Within DFT-HSE06, the lead technetium fluoride PbTcF6 in C2/m is found to have a calculated band gap of 4.35 eV.

La3Mg2Ag4 intermetallic in C2/m was studied in DFT-r2SCAN, where its calculated band gap equals 0.00 eV.

Ca2PaScBi4 in P2/m was studied in r2SCAN+rVV10, where its calculated band gap equals 0.40 eV.

Within DFT-r2SCAN, the platinum indium antimonide Pt3In2Sb in Cmcm is found to have a calculated band gap of 0.00 eV.